an M-phase (P21/c) HfO<sub>2</sub> (001) film with 6 layers of metal ions and vacuum on both sides (2×1, no adsorbates, 1 Ca_Hf + 1 V_O / 53 Å², dopants in the outermost cation layer) was studied in r2SCAN on r2SCAN+rVV10 geometries (remark: the same calculation in r2SCAN+rVV10 missed its lab check), where its Ca segregation energy from the middle of the slab, negative values favourable equals -2.542 eV per Ca.